Calculations on C32H30O8S2 in No. 2 (P = 1.5 GPa) with rVV10 yield a distance from C to its farthest first-shell neighbor of 1.494 Å and a ΔV/V_0 of -7.718 %. With rVV10, we obtain for C24H16F4I2N2 in No. 2 (uniaxial strain ε = -1.2% along [010]) a distance from C to its farthest first-shell neighbor of 1.509 Å.